Calculated properties

When an In atom (with a share of the trapped electrons; neighbours O at 2.13, 2.15 and 2.17 Å; nearest metal Zn at 2.71 Å; 2.02 Å from the defect) at an O vacancy holding one H (charge -1; as H on metal; the missing O was bonded to 2 In, 1 Ga and 1 Zn; nearest metals Zn at 1.8 Å, Ga at 1.9 Å, In at 2.0 Å, In at 2.6 Å and In at 3.8 Å) in low-density a-InGaZnO₄ (ρ = 5.24 g/cm³) is calculated with LAK ΔSCF on r²SCAN geometries (remark: not checked against measurements; a learned potential made the glass; it may ionize in a larger cell; metals trap two of the electrons, and in HSE06 such forms are almost never as stable as charge +1; without the cell's charged background, about 0.2 eV higher per unit of positive charge), the core-level In 3d binding-energy shift (relative to its element's mean in the defect-free film) is -0.75 eV.